Computed values

At the optB86b-vdW level, NiPtSi (space group P4/nmm, tetragonal) shows an average volume per atom of 12.8 A^3/atom.
According to DFT-r2SCAN, AgCu8 (space group I4/mmm) (+1.6% biaxial strain in the (001) plane) has an average volume per atom of 12.2 A^3/atom.